At the r2SCAN meta-GGA level, a free-standing (110) nanofilm (thickness 0.75 nm) of CoSi2 (Fm-3m) (thickness: 4 atomic layers, top-side adsorbate: ordered O at 5 atoms/nm², temperature: 300 K, transport direction: [001]) (remark: not checked against measurements) shows a ballistic conductance per unit width at E − EF = -0.2 eV of 6.70 G₀/nm, a ballistic conductance per unit width at E − EF = -0.1 eV of 6.31 G₀/nm, a ballistic conductance per unit width at E − EF = +0.1 eV of 4.52 G₀/nm and a ballistic conductance per unit width at E − EF = +0.2 eV of 4.36 G₀/nm. At the DD-RSH-CAM level, a P substitutional on O in HfO2 (Pca2_1) (Wyckoff 4a site, coordinated by 3 Hf and 1 O, mean neighbour distance 2.21 Å) (remark: an unsure finite-size correction; this method missed its lab check) shows a (3+/7+) charge transition level above the VBM of 3.36 eV and a (3+/7+) charge transition level below the CBM of 3.74 eV. According to CCSD(T)//ωB97X-D3(BJ), gaseous MoMe5 (name: pentamethylmolybdenum) (remark: not checked against measurements; spin-contaminated) has a VEA of 0.30 eV. At the r2SCAN on r2SCAN+rVV10 geometries level, 2H-MoSe2 (P63/mmc) with Cl on 6.25% of the Se sites (2.0×10²¹ cm⁻³) (bulk layered crystal, periodic array of neutral dopants, at the undoped r2SCAN+rVV10 lattice, no spin-orbit coupling) (remark: not checked against measurements) shows a shift ΔE of the lowest CBM-derived majority-spin level upon doping of -0.492 eV, a spectral weight of the lowest level arising from conduction-band-edge splitting in the majority-spin channel of 16 %, a shift ΔE of the second-lowest CBM-derived majority-spin level upon doping of -0.138 eV, a spectral weight of the second-lowest level into which the conduction band edge splits (majority spin) of 58 %, a shift on doping of the third-lowest level into which the conduction band edge splits (majority spin) of 0.112 eV and a spectral weight of the third-lowest level into which the conduction band edge splits (majority spin) of 12 %. According to r2SCAN-D4/SMD//B3LYP-D4, the tin-oxo resist model compound Sn(CH3)(OH)2-OSn(OH)2CH3 undergoing Sn–O cleavage by HF in aqueous medium (with 3 extra explicit water molecules and 1 M etchant, route where the new group first attaches to the metal) (remark: this method missed its lab check; the change with temperature is unreliable; the metal has fewer neighbors than in many solids, so may react far more easily than its film; the metal may hold too few waters; ωB97M-V's barriers on metals are below measured ones; forms with a further bridge, which can be much lower, were left out) has a log₁₀(k_TST/s⁻¹) per bond (80 °C, [etchant] = 1 M) of 6.0. According to r2SCAN meta-GGA, the complex formed by a N substitutional on O and a Si substitutional on In in bixbyite In2O3 (charge +3, C1 symmetry, local vibrational mode: the 3rd highest of 6) (remark: its lab check passed, but had no case like this) has a vibrational frequency in the harmonic approximation of 743 cm-1, an ω_harm (defect ²⁸Si → ³⁰Si) of 732 cm-1 and an ω_harm (¹⁶O→¹⁸O, one O at 1.73 Å from defect Si) of 732 cm-1. According to DFT (PBEsol), rutile TiO2 with 2 Ga for Ti and 1 O vacancy in 8 formula units (lowest arrangement found, (101) film clamped to the lattice of MoO2, space group P1) (remark: not checked against measurements; for one orientation of the dopants) has a strain energy relative to the unstrained cell of 71.0 meV per formula unit, a mean biaxial stress (negative if compressive) of 8.5 GPa, an in-plane film strain due to the basal lattice mismatch (positive if tensile) of 5.48 % and an in-plane strain εc imposed through lattice constant c (tensile > 0) of -6.56 %. At the r2SCAN on HSE06 geometries level, the complex formed by a Si substitutional on Ga and the O self-interstitial in InGaZnO4 (P2/m) (Ga and Zn ordered in rows, charge 0, spin 1/2, about C1 symmetry, nucleus: Zn with 5 O at 2.00 to 2.28 Å, 2.36 Å from the atom with the most spin) (remark: this charge is never the stable one) shows a zinc-67 nuclear quadrupole coupling constant (NQCC) of -10.3 MHz and a spin-up minus spin-down electron count in the atom's Voronoi cell of 0.015 electrons. According to RPBE, the Σ7 (321)[-111] symmetric tilt grain boundary in bcc W (remark: not checked against measurements) has an interfacial work of separation of 4.42 J m⁻². At the rev-vdW-DF2 level, CH2CH2OH/Rh(111) (remark: this method missed its lab check) shows a formation energy referenced to gas-phase CH4, H2O and H2 of 1.39 eV. According to r2SCAN meta-GGA, 1/6[-1-12](111) slip in ZrC (Fm-3m) has a Burgers vector magnitude of the slip of 1.924 Å. According to r2SCAN+rVV10, bulk tetragonal (P4mm) PbTiO3 (stress-free) (remark: not checked against measurements) has a calculated band gap Eg of 2.0 eV. According to PBE0-D3(BJ), gaseous W(CO)5(PMe3) has a shortest centre–ligand W–C bond length of 2.009 Å, a r_max(W–C), central atom to ligand of 2.034 Å, a W-P bond distance, center to ligand of 2.495 Å, a central W atomic charge from intrinsic atomic orbitals of 0.12 e and a q_Bader(W), central atom of 1.44 e. According to transition-state theory on rev-vdW-DF2//r2SCAN+rVV10, (benzene)(1,3-cyclohexadiene)ruthenium adsorbed on a-Si3N4 with 4.3 NH2/nm² and 4.3 NH/nm² (supercell area of 1.16 nm²) (remark: not checked against measurements; one patch of a glass that a learned potential made; the slab has a lower form) has an Arrhenius Ea for molecular desorption at 250 °C of 0.68 eV, a log10 of the rate constant for non-dissociative desorption in s⁻¹ at 150 °C of 9.8, a log10 of the rate constant for non-dissociative desorption in s⁻¹ at 250 °C of 11.4, a log10 of the rate constant for non-dissociative desorption in s⁻¹ at 350 °C of 12.5 and a log10 of the rate constant for non-dissociative desorption in s⁻¹ at 450 °C of 13.2. At the ωB97M-V//ωB97X-D3(BJ) level, the gas-phase ion-pair formation e⁻ + AlCl2(OiPr) → AlCl(OiPr)⁺ (rearranged) + Cl⁻ + e⁻ (remark: not checked against measurements) shows a thermochemical threshold Eth(0 K) of 8.47 eV. According to ωB97M-V//ωB97X-D3(BJ), gaseous MoCl4Br⁻ (anion of: bromotetrachloromolybdenum) has a spin multiplicity of the ground state of 3. According to rev-vdW-DF2, solid Ni(C4H10O2PS2)2 (C4H10O2PS2 has SMILES CCOP(=S)([S-])OCC) (molecular crystal, sp. gr. P21/c, Z(primitive) = 2) (remark: this method missed its lab check on differences between like compounds) has a ΔZPE of sublimation of -3.7 kJ mol⁻¹. At the PBE0-D3(BJ) level, the gas-phase reaction Ba(NMe2)2 → Ba(NMe2) + NMe2 (remark: not checked against measurements) shows a bond dissociation enthalpy, ΔH_298 of 247.8 kJ mol⁻¹ and an entropy change of the reaction at 298 K and 1 bar of 171 J/(mol K). According to HSE06 hybrid DFT, Al_Ga point defect close to the interface of amorphous Al2O3 on amorphous InGaZnO4 (d_int = 6.3 Å (in a-InGaZnO4, from interface #1)) (remark: one site in one model; shallow levels aren't counted) has an only stable charge state within the gap of amorphous InGaZnO4 of 0.00 e. According to DD-r2SCAN, an Os substitutional on Si in low quartz (SiO2) (spin magnetic moments of 3 and 2 μB in charge states -1 and -2, respectively, metastable in charge state -2) (remark: such values missed their lab check) has a Franck–Condon shift dFC in charge state -1, from the geometry of charge state -2 of 1.12 eV, a mean number of phonons emitted (Huang–Rhys factor) on relaxing in charge state -1 from the charge -2 geometry of 23, a ħΩ (charge -1, -1/-2 configuration coordinate) of 40 meV, a Franck–Condon shift dFC in charge state -2, from the geometry of charge state -1 of 1.05 eV, a mean number of phonons emitted (Huang–Rhys factor) on relaxing in charge state -2 from the charge -1 geometry of 22 and a ħΩ (charge -2, -1/-2 configuration coordinate) of 38 meV. At the r2SCAN+rVV10 level, (Zn, Si)-codoped w-AlN with Zn on 16.7% and Si on 16.7% of cation sites ((0001)-oriented film at -1% biaxial strain, single Al32Zn8Si8N48 special quasirandom structure) (remark: not checked against measurements) shows a piezoelectrically stiffened longitudinal sound velocity along the c axis of 10.53 km/s. According to DFT-LDA, ZrO2:Ge (Pca2₁, Ge on 6.25% of cation sites) ((111)-oriented film at +1% biaxial strain, single Zr30Ge2O64 special quasirandom structure) (remark: not checked against measurements) has a cell parameter a of 5.259 Å, a lattice constant b of 5.006 Å and a c of 5.025 Å. At the rev-vdW-DF2 level, the reaction Ru(C6H6)(chd)(g) + 3 [Al(N(CH3)2)3]2(g) → RuAl6(s) + chd(g) + C6H6(g) + 17/2 HN(CH3)2(g) + 19/2 CH3NCH2(g) + 1/2 H2(g) (chd: 1,3-cyclohexadiene) (remark: this method missed its lab check, putting depositions too far uphill) shows a ΔE_rxn (electronic) of 18.37 eV, a ΔG at 200 °C with each gas at 1 bar of 3.78 eV, a ΔG at 300 °C with each gas at 1 bar of 1.00 eV and a ΔG at 400 °C with each gas at 1 bar of -1.76 eV. At the PBE0-D3(BJ)/SMD//B3LYP-D4 with no outer waters level, the aqueous-phase complex formation equilibrium [Ru(H2O)6]³⁺ + CH3S⁻ ⇄ [Ru(CH3S)(H2O)5]²⁺ + H2O (ligand, in any protonation state: methanethiolate) (remark: the same calculation in ωB97M-V/SMD missed its lab check; the method's mean absolute error on like measurements is 8.8 log units) shows a log₁₀ K_bind (25 °C) of 39.2.